Computed values

When the gas-phase ligand exchange Pt(MeCp)(CH3)3 + AlCl3 → Pt(CH3)3Cl + Al(MeCp)Cl2 is calculated with r2SCAN-D4//ωB97X-D3(BJ) (remark: not checked against measurements), the 298 K enthalpy of the transition structure for elementary step 1 of 2 on the singlet PES relative to infinitely separated reactants is -34.7 kJ mol⁻¹.
We ran transition-state theory on HSE06-D3(BJ)//r2SCAN+rVV10 on H2 adsorbed on a full inhibitor layer of bis(dimethylamino)dimethylsilane (bound by SiMe2(NMe2)2 + H* → SiC4H12N* + C2H7N; 1.7 per nm²) on non-crystalline HfO2 with 6.7 surface OH groups per square nanometer (surface cell area 1.19 nm²) (remark: r2SCAN+rVV10 missed its lab check on layers' densities and losses; one patch of a glass that a learned potential made) and found that its log10[k_des,mol (s⁻¹)] at 150 °C is 12.0, its log10[k_des,mol (s⁻¹)] at 250 °C is 12.0, its log10[k_des,mol (s⁻¹)] at 350 °C is 12.0 and its log10[k_des,mol (s⁻¹)] at 450 °C is 12.0.
When polar orthorhombic (Pca21) HfO2 with Zr on 50% of the cation sites, with the dopants filling adjacent cation planes in turn, normal to the polar phase's b axis (stress-free, Hf16Zr16O64 cell, single domain, axis 1 the long one and 3 along the polarization as counted from fluorite) is calculated with LDA (remark: not checked against measurements), the piezoelectric coefficient e33 is -1.62 C/m², the piezoelectric coefficient e31 is -1.23 C/m², the piezoelectric coefficient e32 is -1.52 C/m², the piezoelectric coefficient e15 is -0.17 C/m² and the piezoelectric coefficient e24 is 0.74 C/m².
We ran B3LYP-D4/C-PCM on the third transition state in the aqueous cleavage of the Si-O bond of SiF3-OSi(OSiH3)3 (a cluster model of SiO2) by water (3 further explicit waters, in pure water, associative path; at this point: H transfer) and found that its Si–O(leaving group) distance is 1.866 Å and its magnitude of the unstable-mode frequency is 460 cm^-1.
When Al(C2H5)3 + SiH2Cl2 → Al(C2H5)2Cl + SiH2ClCH2CH3 (gas-phase ligand exchange) is calculated with transition-state theory with Eckart tunneling on PBE0-D3(BJ)//ωB97X-D3(BJ) (remark: not checked against measurements), the log10 rate constant (cm3 molecule-1 s-1, 100 °C, high-P limit) is -21.5, the log10 rate constant (cm3 molecule-1 s-1, 200 °C, high-P limit) is -20.3, the log10 rate constant (cm3 molecule-1 s-1, 300 °C, high-P limit) is -19.5 and the log10 rate constant (cm3 molecule-1 s-1, 400 °C, high-P limit) is -18.8.
When the solute Cu on the (110) surface of W (Im-3m) (unreconstructed, with the step along [1-11], on the vicinal (5 4 -1) surface with terraces 11.6 Å wide, one Cu per 8.2 Å of step, with Cu in place of a top-layer W atom at the step's foot) is calculated with GGA-PBEsol (remark: converged only to about 0.04 eV), the work function change relative to the clean surface is -0.02 eV.
We ran ωB97X-D3(BJ) on gaseous ZnH(OH) (name: hydrido(hydroxo)zinc) and found that its Hirshfeld charge on Zn is 0.47 e, its Hirshfeld charge of the monatomic H ligand on the Zn center is -0.15 e and its Hirshfeld charge on the OH ligand is -0.33 e.
We ran r²SCAN on Si on Hf's site next to interstitial H in HfZrO4 (Pc) (polar orthorhombic phase, Hf and Zr in alternate (001) planes, charge -1, C1 symmetry, atom: the defect's H, with 1 Si as neighbours) and found that its single-atom spring constant k_max along the stiffest direction with all other atoms clamped is 26.7 eV/Å², its on-site force constant along the intermediate principal axis (all other atoms fixed) is 3.26 eV/Å², its self-force constant along the softest principal axis with the rest of the lattice frozen is 2.94 eV/Å² and its harmonic ZPE(H) − ZPE(D) is 80 meV.
When the polar dissociation of an isolated CBr2I molecule to CBr2⁺ and I⁻ by electron impact is calculated with ωB97M-V//ωB97X-D3(BJ) (remark: not checked against measurements), the thermochemical threshold Eth(0 K) is 7.52 eV.
When benzene adsorbed on bare Cu2O(111) (not dissociated, surface concentration 0.81E14 cm-2) is calculated with r2SCAN+rVV10, the adsorption energy E_ads (negative = exothermic) is -1.22 eV.
When CHCCHCC* → CCCHCC* + H* on the Sc/Si-terminated ScSi(010) surface (lattice constants c < a < b) is calculated with harmonic transition-state theory on optB88-vdW//rev-vdW-DF2 (remark: the same calculation in rev-vdW-DF2 missed its lab check on barriers), the log10(kf/s⁻¹) at 200 °C is 4.8, the log10(kf/s⁻¹) at 300 °C is 6.3, the log10(kf/s⁻¹) at 400 °C is 7.3 and the lg(k_rev/s⁻¹) at 300 °C, site-normalised, unit coverages is 5.6.
We ran PBEsol on r2SCAN+rVV10 geometries on perovskite-type SrTiO3 ((110) film at +1% biaxial strain, space group Cc, pseudocubic axes a ≤ b) (remark: not checked against measurements; its symmetry isn't settled) and found that its mean Z*aa(O) is -3.22 e, its bb component of the Born effective charge tensor averaged over O sites is -3.22 e and its mean cc component of the Born effective charge tensor of O is -3.05 e.
When interstitial Cu diffusion in TiTaN2 (I41/amd) (ordered phase of the alloy) is calculated with r²SCAN (remark: not checked against measurements), the Em along [100] is 0.89 eV, the migration barrier in all three dimensions is 0.92 eV and the highest saddle-point energy along the Cu diffusion path relative to bulk Cu is 7.99 eV.
When Hf occupying a single Ru vacancy in CsCl-type RuSi, 4.2 Å below the mixed Ru–Si termination of the (110) surface is calculated with rev-vdW-DF2, the Hf z-coordinate relative to the top atoms of the clean slab (positive towards vacuum) is -4.10 Å, the Hf off-centering distance is 0.14 Å, the d_min(Hf–Si) is 2.67 Å, the d_min(Hf–Ru) is 2.77 Å, the Bader charge on Hf is 1.33 e and the largest host-lattice atomic displacement u_max is 0.23 Å.
When an isolated pair of neutral Al and Ti atoms (lowest electronic state found, relative to the separate atoms) is calculated with scalar-relativistic CCSD(T) (remark: not checked against measurements), the interatomic potential at 0.45 Å is 868.2 eV, the interatomic potential at 0.5 Å is 640.0 eV, the interatomic potential at 0.6 Å is 376.6 eV, the interatomic potential at 0.7 Å is 242.7 eV, the interatomic potential at 0.9 Å is 109.8 eV and the interatomic potential at 1 Å is 71.42 eV.
We ran ωB97X-D3(BJ) on gaseous InMe(SiH3) (name: methyl(silyl)indium) and found that its zero-point energy EZP is 1.609 eV.
When an O atom (neighbours Ga at 1.85 Å (which has 4 O), Ga at 1.85 Å (3 O), In at 2.19 Å (4 O); 2.29 Å from the defect) at an O vacancy holding one H (charge 0; as H on metal; the missing O was bonded to 2 In, 1 Ga and 1 Zn; nearest metals In at 1.9 Å, Zn at 2.0 Å, Ga at 2.6 Å, In at 2.6 Å and Zn at 3.0 Å) in a-In–Ga–Zn–O with cation ratio In:Ga:Zn = 1:3:6 is calculated with LAK on r2SCAN geometries (remark: not checked against measurements; a learned potential made the glass; this form is never the stable one in HSE06), the isotropic component of the ¹⁷O hyperfine tensor is -44.2 MHz, the ¹⁷O hyperfine coupling Axx (smallest-magnitude principal value) is -35.1 MHz, the ¹⁷O hyperfine principal value (intermediate in magnitude) is -35.3 MHz and the largest-magnitude ¹⁷O A-tensor principal component is -62.1 MHz.
We ran r2SCAN-D4/SMD//B3LYP-D4 on the aqueous cleavage of the Si-O bond of C6H18O3Si3 (SMILES C[Si]1(C)O[Si](C)(C)[O:2][Si:1](C)(C)O1, between its mapped atoms) by OH⁻ (3 additional explicit H₂O, etchant at 1 mol L⁻¹, associative reaction path) (remark: this method missed its lab check) and found that its free energy of the pre-reaction complex with respect to the isolated reactants at 25 °C is 39.2 kJ mol⁻¹, its ΔG of TS1 for Si-O bond formation at 25 °C with respect to the separate reactants is 64.0 kJ mol⁻¹, its Gibbs energy of the addition intermediate at 25 °C measured from the isolated reactants is 58.1 kJ mol⁻¹, its Gibbs free energy of TS2 (Si–O bond cleavage) relative to the separated reactants at 25 °C is 67.7 kJ mol⁻¹ and its Gibbs free energy of the product complex relative to the separated reactants at 25 °C is -4.4 kJ mol⁻¹.
We ran GGA-PBEsol on the Mo adatom on bcc Mo(211) (in a larger cell of 165 sites, ideal cut) (remark: not checked against measurements) and found that its bulk-referenced formation energy is 0.91 eV.
When a C atom (in C3H8HfN; bonded to 3 H and C) of the adsorbed product of the step O-H* + (O)2Hf(NEtMe)2* → (O)3Hf(NEtMe)* + HNEtMe (earlier: Hf(NEtMe)4 binds at O-H and loses NEtMe as HNEtMe, then the grafted group loses NEtMe as HNEtMe to another O-H) on non-crystalline SiO2 carrying 4.1 OH per nm² of surface (adsorbed at a surface density of 0.69 × 10¹⁴ per cm²) is calculated with r2SCAN ΔSCF on r2SCAN+rVV10 geometries (remark: not checked against measurements; one small patch, and a learned potential made the glass; the surface is metastable, as it has a lower form; the product may have lower forms), the C 1s core-level shift (CLS) relative to the C atom with 3 H and one C as nearest neighbors in the free Hf(NEtMe)4 molecule is 0.33 eV, the initial-state part of the C 1s shift (relative to C bonded to 3 H and C in gaseous Hf(NEtMe)4) is 0.68 eV and the final-state (screening) part of the C 1s shift (relative to C bonded to 3 H and C in gaseous Hf(NEtMe)4) is -0.35 eV.
When interstitial He diffusion in face-centered cubic rhodium metal (path: the lowest for long-range travel) is calculated with GGA-PBEsol (remark: this method missed its lab check), the migration volume (positive if pressure raises the barrier) is 0.9 Å3, the lowest slope of migration energy vs. tensile biaxial strain in the (111) plane among hop orientations is -74 meV/%, the dE_m/dε for in-plane biaxial strain, (111) plane (ε > 0 in tension, max. over orientations) is 24 meV/%, the minimum strain derivative of the migration barrier over orientations, uniaxial stress along [100] (tensile strain positive) is -11 meV/% and the upper limit over orientations of the slope of hopping barrier versus tensile strain, uniaxial loading along [100] is 2 meV/%.
When perovskite SrHfO3 with 1 Y for Hf and 1 F for O in 8 formula units (lowest arrangement found, stress-free, space group P1, pseudocubic axes a ≤ b ≤ c) is calculated with PBEsol on r2SCAN+rVV10 geometries (remark: this method missed its lab check), the clamped-ion permittivity ε∞,a is 4.24, the relative permittivity at optical frequencies for E ∥ b is 4.33 and the cc component of the high-frequency dielectric tensor ε∞ is 4.33.
We ran HSE06 on r2SCAN geometries on an extra In atom in amorphous SiBCN with 8% H (Fermi level at mid-gap) (remark: not checked against measurements; the glass is a bond-switching model; the guest binds to a flaw of the glass in some cells) and found that its charge state with the lowest formation energy is 1 e.
We ran ωB97M-V//ωB97X-D3(BJ) on the SnH2Cl⁺ + Cl + 2e⁻ channel in electron ionization of gaseous SnH2Cl2 (remark: not checked against measurements) and found that its thermochemical threshold Eth(0 K) is 11.72 eV.
We ran rev-vdW-DF2 on the transition-state structure for Cl diffusing into the Cu(111) slab (2.0 Cl atoms/nm², between its most stable site on the surface and that 2.15 to 4.3 Å deep) (remark: a whole plane shifted sideways, so it may depend on the slab's size; the saddle leads to a state with a displaced host atom) and found that its Bader charge on Cl is -0.53 e.
When the reaction SiCl2(g) + Cl* → SiCl3* (insertion in a surface bond) at a surface Ge atom next to Si on Cl-covered Si(001)-2×1 (2.36 nm² cell) is calculated with ωB97M-V//r2SCAN+rVV10 (remark: not checked against measurements), the reactant adsorption energy (negative if bound) is -0.34 eV and the energy of the product relative to the separated reactants is -1.91 eV.
We ran rev-vdW-DF2 on r2SCAN+rVV10 geometries on one H2O molecule in amorphous Si46N32C26H28 (SiCN:H, [H] = 21 at.%) (at the bottleneck of one cell, ring of 4 Si, 3 C and 1 N atoms, centered 1.4 Å from the nearest atom of the unperturbed glass, shortest contact H–C 1.51 Å) (remark: not checked against measurements; the glass is a bond-switching model; for the intact gas, which may also react with the glass; a lower path may be missing) and found that its ETS − E_gas for permeation (TS: highest point of the easiest path through the glass, gas: free-gas reference state) is 5.17 eV and its Ea for diffusion (highest transition state on the easiest route through the glass vs. the most stable site) is 5.67 eV.
We ran r2SCAN+rVV10 on the reaction B-O + HCl → B-Cl + H-O of one molecule with one B-O bond in B/P co-doped amorphous silica (3 B and 2 P per 14 Si, Si28B6P4O75 supercell) (one typical site, d(B–O) = 1.36 Å, ∠B–O–Si = 137°, attacked B coordination 3 O, leaving O coordination 1 B + 1 Si) (remark: barely checked against measurements; the glass is a bond-switching model; probably about 0.2 eV too low, to judge by coupled cluster on molecules; the attacked bond doesn't fully break) and found that its saddle-point energy (isolated molecule + pristine glass taken as zero) is 1.16 eV and its activation energy Ea from the lowest-energy pre-reaction state at the bond is 1.29 eV.
When the Pt(111) slab with a single W-for-Pt substitution at 2.3 Å depth is calculated with BEEF-vdW on rescaled rev-vdW-DF2 geometries (remark: the same calculation in rev-vdW-DF2 missed its lab check on pure metals; reference state: run without spin, though it may be magnetic), the segregation energy relative to the equivalent site 4.6 Å below the surface (negative if this site is favored) is -0.15 eV.
When an In atom (bonded to 4 O at 2.04 to 2.12 Å) in amorphous In2O3 (pristine, quenched model 3) is calculated with LAK on r2SCAN geometries (remark: such values missed their lab check, which had only other elements; a learned potential made the glass), the ¹¹⁵In quadrupolar coupling constant C_Q is 184 MHz.
We ran RPBE on Ru self-diffusion along the coincidence interface of Ru(0001) with Ta-terminated WC-type TaN(0001) (16:13 heterointerface supercell, azimuthal angle 13.9°, misfit strain of 2.2% and 2.2% accommodated in TaN) (remark: the same calculation in r2SCAN missed its lab check; an idealized interface) and found that its vacancy migration barrier along [2-1-10] (Ru vacancy) is 2.15 eV, its vacancy migration barrier along [01-10] (Ru vacancy) is 2.15 eV, its Em(Ru_i) along [2-1-10], self-interstitial is 1.29 eV and its Em(Ru_i) along [01-10], self-interstitial is 1.29 eV.
We ran ωB97M-V//PBE0-D3(BJ) on the gas-phase reaction Hf(iPr)(NMe2)3 → Hf(NMe2)3 + iPr (remark: not checked against measurements) and found that its bond dissociation enthalpy (BDE) at 298 K is 297.4 kJ mol⁻¹, its reaction Gibbs free energy at 298 K and 1 bar is 241 kJ mol⁻¹, its reaction Gibbs free energy at 500 K and 1 bar is 201 kJ mol⁻¹ and its reaction Gibbs free energy at 700 K and 1 bar is 162 kJ mol⁻¹.